First-principles data

- pristine NiAl(110), Si atom (bonded to H and N, and to 2 Ni of the surface) of intact adsorbed SiH3(NMe2), θ = 1.08 nm⁻²: r²SCAN+rVV10 bond length Si-H 1.49 Å, bond length Si-N 1.83 Å, bond length Si-Ni (to the surface) 2.26 Å, height above the adsorbate-free surface's top heavy atom 1.8 Å